crystal, symmetry, system, method, remark, substitution energy [eV]
Ba2InTe4, #11, "yttrium incorporated on the barium sublattice (11-fold site), 1-in-8 replacement", PBEsol, doubtful, 1.19